DFT (PBEsol) run on AuCuGe2Zn2 (R3m), -3% uniaxial strain along [0001], other dimensions held finished: density of states N(E) averaged over approximately E_F ± 0.2 eV = 0.296 states/eV per atom, strain energy E_s = 7.355 meV atom⁻¹, σ (uniaxial, tension positive) = -4.519 GPa
r2SCAN+rVV10 run on HfN2Ti (P4/mmm) finished: density of states N(E) averaged over approximately E_F ± 0.2 eV = 0.404 states/eV per atom, average electron speed at the Fermi level = 7.446 10⁵ m/s
DFT (PBEsol) run on Ti3HfCP3 (R3m), -4.5% uniaxial strain along [0001], other dimensions held finished: density of states N(E) averaged over approximately E_F ± 0.2 eV = 0.487 states/eV per atom
r2SCAN meta-GGA run on L12 AgPt3 (Pm-3m), -4.5% uniaxial strain along [001], other dimensions held finished: density of states N(E) averaged over approximately E_F ± 0.2 eV = 0.818 states/eV per atom, average electron speed at the Fermi level = 4.572 10⁵ m/s, strain energy E_s = 29.92 meV atom⁻¹, σ (uniaxial, tension positive) = -14.20 GPa
r2SCAN meta-GGA run on BaHfO6Ti2 (P4/mmm), at 8 GPa finished: density of states N(E) averaged over approximately E_F ± 0.2 eV = 0.450 states/eV per atom
DFT (PBE) run on Cu2NNi2 (P4/mmm), +1.6% uniaxial strain along [110], other dimensions held (remark: doubtful) finished: density of states N(E) averaged over approximately E_F ± 0.2 eV = 0.635 states/eV per atom, spin polarisation near the Fermi level = -40.77 %
DFT (PBE) run on GeSi3Ti3V (Pm), -1% biaxial strain in the (010) plane finished: density of states N(E) averaged over approximately E_F ± 0.2 eV = 0.629 states/eV per atom
DFT-LDA run on NbS2Te2W (P3m1), +1% uniaxial strain along [1-100] finished: density of states N(E) averaged over approximately E_F ± 0.2 eV = 0.648 states/eV per atom